Calculated properties

Compound, Symmetry, Case, Method, Result
B4 Cd1 Nb1 Zr2, P-6m2, spin-orbit: if heavy, DFT-r2SCAN, "resistivity at 300 K of a square wire 8 nm wide in r2SCAN, with any correction for spin-orbit coupling 21.3 μΩ cm"
Ca2NiCuH6, Fm-3m, spin-orbit: if heavy, DFT-r2SCAN, "resistivity at 300 K of a square wire 8 nm wide in r2SCAN, with any correction for spin-orbit coupling 14.4 μΩ cm"
Ag2 Ba1, P6/mmm, spin-orbit: if heavy, DFT-r2SCAN, "resistivity at 300 K of a square wire 8 nm wide in r2SCAN, with any correction for spin-orbit coupling 28.8 μΩ cm"
MnBeB3, P21/m, spin-orbit: if heavy, DFT-r2SCAN, "resistivity at 300 K of a square wire 8 nm wide in r2SCAN, with any correction for spin-orbit coupling 111.2 μΩ cm"
C15 CuBe2, -, spin-orbit: if heavy, DFT-r2SCAN, "resistivity at 300 K of a square wire 8 nm wide in r2SCAN, with any correction for spin-orbit coupling 22.9 μΩ cm"
Ba3 Ga2 Ge2, Immm, -, DFT-r2SCAN, "resistivity at 300 K of a square wire 8 nm wide in r2SCAN, with any correction for spin-orbit coupling 66.1 μΩ cm; Drude lifetime of the electrons at 300 K 10.3 fs; phonon-limited resistivity at 77 K by Ziman's formula in r2SCAN, with any correction for spin-orbit coupling 21.25 μΩ cm; plasma energy in r2SCAN 2.16 eV; rise of the phonon-limited resistivity with temperature at 300 K in r2SCAN, with any correction for spin-orbit coupling 0.345 % per K; ratio of the highest to the lowest resistivity by direction in r2SCAN, with any correction for spin-orbit coupling 14.73"
Ag1 Cd1 Pd2, I4/mmm, spin-orbit: if heavy, DFT-r2SCAN, "resistivity at 300 K of a square wire 8 nm wide in r2SCAN, with any correction for spin-orbit coupling 16.1 μΩ cm"
Ga1 Zr2, I4/mcm, spin-orbit: if heavy, DFT-r2SCAN, "resistivity at 300 K of a square wire 8 nm wide in r2SCAN, with any correction for spin-orbit coupling 32.8 μΩ cm"